Computed values

LDA gives a neutral Bi vacancy (next to 3 Bi and 3 Se) in laitakarite (Bi4Se3) [R-3m] (28-atom cell, Se-rich) a formation energy E_f of 1.16 eV.